indium zinc oxide (amorphous, 1 In per 3 Zn), Zn atom (bonded to 4 O; 2.50 Å from the defect) at an O vacancy (charge +2; the missing O was bonded to 1 In and 2 Zn; nearest metals Zn at 2.2 Å, In at 2.2 Å, Zn at 2.2 Å, Zn at 2.5 Å and Zn at 2.8 Å); HSE06 on r²SCAN geometries (remark: such values missed their lab check; a learned potential made the glass); zinc-67 quadrupolar coupling C_Q 17.5 MHz
amorphous multicomponent oxide with In, Ga and Zn cations in a mole ratio of 3:1:1, Zn atom (bonded to 3 O; 3.54 Å from the defect) at an O vacancy (charge 0; the missing O was bonded to 2 In and 2 Zn; nearest metals Zn at 1.5 Å, In at 1.9 Å, In at 2.3 Å, Zn at 2.3 Å and Zn at 3.5 Å); HSE06 on r²SCAN geometries (remark: such values missed their lab check; a learned potential made the glass; it may ionize in a larger cell); zinc-67 quadrupolar coupling C_Q 48.8 MHz
gallium zinc oxide (amorphous, 2 Ga per 1 Zn), Zn atom (bonded to 4 O; 3.86 Å from the defect) at an O vacancy (charge +2; the missing O was bonded to 3 Ga; nearest metals Ga at 2.0 Å, Ga at 2.5 Å, Ga at 3.1 Å, Ga at 3.5 Å and Ga at 3.5 Å); DFT (r2SCAN) (remark: such values missed their lab check; a learned potential made the glass); zinc-67 quadrupolar coupling C_Q 12.9 MHz; EFG tensor asymmetry 0.40
indium zinc oxide (amorphous, 1 In per 5 Zn), Zn atom (bonded to 4 O; to 5 O without the defect; 3.77 Å from the defect) at interstitial H (charge -1; as a hydroxyl; nearest metals Zn at 2.2 Å, Zn at 2.3 Å, Zn at 2.4 Å, Zn at 2.4 Å and Zn at 2.5 Å); LAK on r²SCAN geometries (remark: such values missed their lab check; a learned potential made the glass; metals trap two of the electrons, and in HSE06 such forms are almost never as stable as charge +1; includes a lasting rearrangement of the glass); zinc-67 quadrupolar coupling C_Q -13.6 MHz
amorphous multicomponent oxide with In, Ga and Zn cations in a mole ratio of 5:1:3, Zn atom (bonded to 5 O; 3.71 Å from the defect) at interstitial H (charge +1; as a hydroxyl; nearest metals Zn at 2.4 Å, Zn at 2.5 Å, Zn at 2.5 Å, In at 2.6 Å and In at 2.7 Å); DFT (r2SCAN) (remark: such values missed their lab check; a learned potential made the glass; the structure isn't a minimum in HSE06; includes a lasting rearrangement of the glass); zinc-67 quadrupolar coupling C_Q 17.3 MHz; EFG tensor asymmetry 0.88
indium zinc oxide (amorphous, 2 In per 1 Zn), Zn atom (bonded to 4 O at 1.90 to 2.11 Å), melt-quench model no. 7, without defects; LAK on r²SCAN geometries (remark: such values missed their lab check; a learned potential made the glass; the sign means little, as η is near 1); zinc-67 quadrupolar coupling C_Q 22.7 MHz
indium zinc oxide (amorphous, 1 In per 2 Zn), Zn atom (bonded to 5 O at 1.99 to 2.21 Å), melt-quench model no. 7, without defects; r²SCAN with semicore states (remark: such values missed their lab check; a learned potential made the glass); zinc-67 quadrupolar coupling C_Q 11.4 MHz
amorphous multicomponent oxide with In, Ga and Zn cations in a mole ratio of 2:1:2, Zn atom (bonded to 4 O at 1.87 to 2.23 Å), melt-quench model no. 5, without defects; r²SCAN with semicore states (remark: such values missed their lab check; a learned potential made the glass); zinc-67 quadrupolar coupling C_Q 32.4 MHz
amorphous Ga-Zn oxide (Ga:Zn = 1:5), Zn atom (bonded to 4 O and 1 H; to 5 O without the defect; 1.80 Å from the defect) at interstitial H (charge -1; as H on metal; nearest metals Zn at 1.7 Å, Zn at 1.8 Å, Zn at 2.9 Å, Zn at 3.0 Å and Ga at 3.1 Å); HSE06 on r²SCAN geometries (remark: such values missed their lab check; a learned potential made the glass; usually not the lowest form at this charge); zinc-67 quadrupolar coupling C_Q -23.1 MHz
amorphous multicomponent oxide with In, Ga and Zn cations in a mole ratio of 1:1:2, Zn atom (bonded to 4 O; 4.00 Å from the defect) at an O vacancy holding two H (charge +2; as one H on metal and a hydroxyl; the missing O was bonded to 2 In and 2 Zn; nearest metals Zn at 1.9 Å, In at 2.2 Å, In at 2.5 Å, Zn at 2.6 Å and Ga at 3.3 Å); HSE06 on r²SCAN geometries (remark: such values missed their lab check; a learned potential made the glass); zinc-67 quadrupolar coupling C_Q 45.6 MHz
amorphous multicomponent oxide with In, Ga and Zn cations in a mole ratio of 5:1:6, Zn atom (bonded to 4 O; 2.90 Å from the defect) (the higher in coupling of 2 such) at interstitial H (charge -1; as H on metal; nearest metals Zn at 1.7 Å, Zn at 1.8 Å, Zn at 2.9 Å, Zn at 2.9 Å and In at 3.1 Å); DFT (r2SCAN) (remark: such values missed their lab check; a learned potential made the glass; usually not the lowest form at this charge); zinc-67 quadrupolar coupling C_Q 20.7 MHz; EFG tensor asymmetry 0.57
amorphous In-Ga-Zn oxide (In:Ga:Zn = 2:1:3), Zn atom (bonded to 4 O; 3.69 Å from the defect) at an O vacancy holding one H (charge +1; as H on metal; the missing O was bonded to 2 In and 2 Zn; nearest metals Zn at 2.0 Å, In at 2.3 Å, In at 2.3 Å, Zn at 3.0 Å and Zn at 3.1 Å); HSE06 on r²SCAN geometries (remark: such values missed their lab check; a learned potential made the glass); zinc-67 quadrupolar coupling C_Q 29.2 MHz